Simulation summary

Task: estimate the DFT-r2SCAN result for a (100)-oriented surface of Cu3Ir [P4/nmm] (6.7 Å thick layer).
Answer: mean nearest-neighbour (NN) spacing 2.476 Å, height difference between the highest and lowest nuclei in the film 5.878 Å and separation of the closest pair of atoms 2.394 Å

Q: What does DFT-r2SCAN give for AgAl3CoNi [I4/mmm]?
A: The average volume per atom is 13.1 Å³/atom.